Q: What does r2SCAN+rVV10 give for NiSeS (space group I4/m)?
A: The mass density is 4.96 g/cc, the energy above the convex hull of competing phases is 160 meV per atom, the cohesion energy is 3.81 eV per atom and the Fermi-level density of states is 0.42 per eV per atom.

Q: What does r2SCAN+rVV10 give for the (11-22) surface plane of WS$_{2}$ (space group P31m)?
A: The surface formation energy is 0.56 J m⁻².